First-principles data

GaAlBAs3 (space group P3m1), 5 GPa by HSE06 → calculated smallest valence-to-conduction band gap at the same k-point 1.227 eV
ordered Mg0.5Cd0.5Se (space group P-4m2), (100) in-plane biaxial strain of +0.75% by PBEsol (remark: doubtful) → static relative permittivity 9.0
potassium lanthanum tetrafluoride (space group P4/mmm) by MS2 (remark: doubtful: it includes the strain energy of another functional's geometry) → ΔEf -3.65 eV per atom
Nb2O2IBr3 (space group P1) by r2SCAN+rVV10 → calculated band gap 1.05 eV